Simulation summary

Ag₂NOF₇(100) surface (space group P2₁, #4)
functional: r²SCAN+rVV10
surface energy: 0.2 J m-2

BiBaK(11-23) surface (space group P6₃/mmc, #194)
functional: r2SCAN meta-GGA
surface energy: 0.4 J m-2

PdBeSe₂(100) surface (space group P-4m2, #115)
functional: r2SCAN meta-GGA
remark: may be polar
surface energy: 0.7 J m-2

LiBC(0001) surface (space group P6₃/mmc, #194)
functional: r2SCAN meta-GGA
remark: may be polar
surface energy: 2.1 J m-2

Co2Al9 (space group P21/c), (11-1) surface, no spin
functional: r2SCAN meta-GGA
surface energy: 1.5 J m-2

DyTa3S6 (space group P6322), (0001) surface
functional: r2SCAN meta-GGA
surface energy: 1.1 J m-2

Ca3Al2Sb4 (space group C2/c), (10-1) surface
functional: r2SCAN meta-GGA
surface energy: 0.4 J m-2

MnB₄(10-11) surface (space group P6₃/mmc, #194)
functional: r2SCAN meta-GGA
surface energy: 2.6 J m-2

Mg3SiN (space group Pm-3m), (100) surface
functional: DFT (PBEsol)
surface energy: 1.0 J m-2

Nb₂B(310) surface (space group P4₂/mnm, #136)
functional: r2SCAN meta-GGA
surface energy: 2.4 J m-2

In₃RhRuNiZr₃(12-31) surface (space group P-6, #174), no spin
functional: r2SCAN meta-GGA
surface energy: 1.6 J m-2

Th₄TiGe₄MoN₁₄(22-1) surface (space group Cm, #8)
functional: r2SCAN meta-GGA
surface energy: 1.4 J m-2

ThGa₄SrN₆(010) surface (space group Cm, #8), another cut
functional: DFT (PBEsol)
surface energy: 1.8 J m-2

Zr₂Ca₅Sb₄(001) surface (space group P-4m2, #115)
functional: r2SCAN meta-GGA
surface energy: 0.5 J m-2

Zr(11-26) surface (space group R-3m, #166)
functional: r²SCAN+D4
surface energy: 1.9 J m-2
lab value: Zr (α (hcp), P63/mmc): mean surface energy = 1.9 J/m²

Cu₂SiP₂(103) surface (space group I-42d, #122)
functional: r2SCAN meta-GGA
surface energy: 0.9 J m-2